Calculated properties

When SrSn₃Ti₄O₁₂ (space group Amm2, no. 38) is calculated with GGA-PBEsol, the V/N is 13 Å³/atom.